We ran r2SCAN+rVV10 on In2MnF4 (I4/mmm) and found that its formation energy is -2.20 eV/atom. We ran optB86b-vdW on SiGe (I-4m2) (remark: doubtful: it includes the strain energy of another functional's geometry) and found that its formation energy is 0.28 eV/atom.